Calculated properties

α-cristobalite SiO2(101) with 4.9 single silanols per nm², reaction Ga-O-H* + ZnEt2 → Ga-O-ZnEt* + C2H6 (next cycle's ligand exchange; following O-H* + GaMe3 → O-GaMe2* + CH4 and then O-GaMe2* + H2O → O-GaMe(OH)* + CH4 and then O-GaMe(OH)* + H2O → O-Ga(OH)2* + CH4; the grafted Ga is bonded to one O and one OH of the surface), 1.63 nm² cell by rev-vdW-DF2//r2SCAN+rVV10 (remark: r2SCAN+rVV10 missed its lab check on barriers; the starting surface has a lower form) -> reaction barrier with respect to the adsorbed initial state 0.84 eV, transition-state energy relative to the separated reactants 0.26 eV, activation barrier for the reverse reaction, starting from the adsorbed products 1.77 eV, overall kinetic barrier (largest E_later − E_earlier over all pairs of states, counting desorption) 0.84 eV